First-principles data

α-quartz SiO2 (P3221), S on O's site next to interstitial O, charge 0, atom: S with 1 O at 1.69 Å and 1 Si at 2.07 Å, part of the defect by r2SCAN ΔSCF (remark: such values missed their lab check, which had only other elements) -> S 2p core-level binding energy shift relative to substitutional S on the O site in charge state 0 1.22 eV, initial-state S 2p binding-energy shift with respect to the S_O defect with charge 0 1.09 eV, final-state relaxation contribution to the S 2p BE shift (reference: S on the O sublattice at charge 0) 0.13 eV
gas-phase reaction MoCl5 + Si(NH2)4 → Mo(NHSi(NH2)3)Cl4 + HCl, second reactant: a molecular model of an amino group; surface modeled: silicon nitride by ωB97X-D3(BJ) -> length of the new hydrogen–chlorine bond in the second reaction product 1.28 angstrom, MBO of the newly formed H–Cl bond in product 2 0.99
the gas-phase reaction TiF(OMe)3 → Ti(OMe)3 + F by ωB97M-V//PBE0-D3(BJ) -> reaction enthalpy for bond cleavage at 298 K 553.2 kJ mol⁻¹, ΔG_r at 298 K and 1 bar 501 kJ mol⁻¹, ΔG_r at 500 K and 1 bar 464 kJ mol⁻¹, ΔG_r at 700 K and 1 bar 428 kJ mol⁻¹
interstitial N at the coincidence interface of Al3Sc(111) with two sheets of graphene, one solute atom per 0.87 nm², matched at 3:16 surface cells, rotated by 30°, graphene strained by 1.8% and 1.8% by rev-vdW-DF2 (remark: the same calculation in r2SCAN missed its lab check; an idealized interface, with no sites tried inside the graphene) -> Rice-Wang strengthening energy per solute atom (negative if embrittling) with the solute on the graphene fracture surface 5.52 eV
gas-phase reaction SiH2Me2 → SiHMe2 + H by ωB97M(2)//PBE0-D3(BJ) -> reaction enthalpy for bond cleavage at 298 K 393.8 kJ mol⁻¹
Hf-doped wurtzite Al0.75Sc0.25N with Hf on 6.25% of cation sites and charge-compensating vacancies on 2.08% of cation sites, (0001) film at 0% biaxial strain, one quasi-random Al32Sc12Hf3N48 cell, single domain by r2SCAN+rVV10 -> frozen-ion piezoelectric stress coefficient e33 -0.42 C/m², internal-strain term of e33 3.13 C/m², elastic constant C33 without internal-strain relaxation 378 GPa
substitutional Cl at the O site in amorphous InGaZnO4, at an O site originally bonded to Zn at 1.97 Å, In at 2.06 Å, In at 2.20 Å, In at 2.21 Å by DD-PBE0 (remark: a learned potential made the glass; not checked against measurements; one site in one model) -> energy of the oxygen vacancy filling reaction with half a molecule of Cl2 (defect charge 0 unfilled and +1 filled, Fermi level at the conduction band minimum, negative if favoured) -0.75 eV, energy of the oxygen vacancy filling reaction with half a molecule of Cl2 (defect charge +2 unfilled and +1 filled, Fermi level at the conduction band minimum, negative if favoured) -2.08 eV
the reaction AlH(CH3)2F* → AlH(CH3)2* + F* on Al-terminated Al3Ti(110) by rev-vdW-DF2 (remark: this method missed its lab check) -> activation barrier relative to the adsorbed reactant 0.38 eV
bare TiO2 anatase (101) surface, Cl atom (bonded to Ti of the surface) of reacted SiMe3Cl (split into C3H9Si (on O) and Cl (on Ti)), coverage 0.86 per nm² by r2SCAN ΔSCF on r2SCAN+rVV10 geometries (remark: its lab check passed, but had no case like this; other products may be lower) -> Cl 2p3/2 core-level binding energy (CLBE, from the surface's pre-adsorption vacuum level, aligned to one measured peak) 203.17 eV
dimerized Si(100)-(2×1) with one terminal Si-F bond per dimer atom, etch step (*Si)2(*SiF)CF + HF(g) → (*Si)(*SiF)CHF + *SiF (HF breaking the C-Si back bond; C in place of the reacting Si atom), 1.18 nm² cell by rev-vdW-DF2//r2SCAN+rVV10 (remark: not checked against measurements) -> reactant adsorption energy (negative if bound) -0.36 eV, product energy minus the sum of the isolated reactant energies -0.77 eV
OH⁻-induced rupture of the Ge–Ge bond in the model germanium cluster Ge(GeH3)(OH)2-GeH3 in water with N(CH3)4⁺ present, 3 further explicit waters, etchant at 1 mol/L, its parts already together, associative path by ωB97M-V/SMD//B3LYP-D4 (remark: this method missed its lab check; the change with temperature is unreliable; ωB97M-V's barriers for Ge and SiGe are far above those from measured etch rates) -> Gibbs free energy barrier at 80 °C (largest rise from the reactants or any preceding minimum) 74.5 kJ mol⁻¹, common logarithm of the transition-state theory (TST) rate per bond per second with 1 molar pre-associated etchant at 80 °C 1.9
gas-phase dissociative ionization e⁻ + MoO2(NEt2) → MoO2 + NEt2⁺ (rearranged) + 2 e⁻ by r2SCAN-D4//ωB97X-D3(BJ) (remark: not checked against measurements) -> reaction threshold energy from thermochemistry at 0 K 9.03 eV
interstitial H in amorphous In2O3, 180-atom sample no. 2, Fermi level at the conduction band minimum, against ½H2 by HSE06 (relaxed in HSE06) (remark: a learned potential made the glass; the activation energy is too high, to judge by measurements) -> sum of the lowest formation energy and the long-range migration barrier, charge +1 -0.43 eV
a-SiC:H (42 at.% H, Si40C44H60), reaction Si-Si + H2O → Si-OH + H-Si of one molecule with one Si-Si bond, at one 2.41 Å bond picked as typical, with the attacked Si bonded to 3 C and 1 Si, and the leaving Si to 3 C and 1 Si at angles of 100°, 104° and 118° to the bond, at the transition state by r2SCAN+rVV10 (remark: the glass is a bond-switching model; the highest of 2 saddles) -> imaginary frequency (rest of the glass fixed) 1293 cm-1, interatomic distance between the attacked and leaving silicon atoms 2.86 angstrom, interatomic distance from the attacked Si center to the O of the reacting molecule 1.70 angstrom, d(O_molecule–H_transferred) 2.75 angstrom, distance between the leaving Si and the transferred H 1.94 angstrom
asymmetric 61.9° grain boundary (1 -5 5)/(-7 -1 1) (Σ17) in fluorite AuAl2 by PBEsol + SOC + Landauer transport (remark: the same calculation in r2SCAN missed its lab check on pure metals' clean boundaries) -> RA 1.64 fΩ m², average electron reflection coefficient, incident from the (1 -5 5) grain 52.3 %, average electron reflection coefficient, incident from the (-7 -1 1) grain 51.7 %, conductance per area from the Landauer formula 0.3166 ×10¹⁵ S/m²
gas-phase dissociative electron attachment e⁻ + Rh(chd) → Rh⁻ + chd, chd: 1,3-cyclohexadiene by ωB97M-V//ωB97X-D3(BJ) (remark: not checked against measurements; an atom's spin-orbit lowering may be too small) -> reaction threshold energy from thermochemistry at 0 K 0.99 eV